Calculated properties

| Compound | Symmetry | Case | Theory | Remark | Result |
|---|---|---|---|---|---|
| Hg5ZnS2Te4 | P3m1 | - | DFT-LDA | doubtful: it includes the strain energy of another functional's geometry | ΔH_f -0.2 eV/atom |
| C3Si3N8 | P-6 | - | PET-OMAD-S (machine-learned potential) | - | G_VRH 159.9 GPa; polycrystalline Young's modulus (Hill) 397.0 GPa; C11 493.7 GPa; C12 193.4 GPa; C13 92.10 GPa; C33 560.4 GPa |
| HfNb2MoC4 | C2/m | +0.75% axial strain in the [001] direction | MS-PBEl | - | density of states N(E) averaged over approximately E_F ± 0.2 eV 0.406 states/eV per atom; total energy per atom referenced to zero strain 0.743 meV atom⁻¹; σ_uniaxial (tensile > 0) 2.799 GPa |
| Pt4NiAl2Si3 | Amm2 | - | DFT (PBEsol) | doubtful | density of states N(E) averaged over approximately E_F ± 0.2 eV 0.311 states/eV per atom |